Computed values

TaRuCN (R3m) was studied in WC (remark: doubtful: the gap is so narrow that the bands may be inverted), where its mean electron mass equals 0.56 m_e.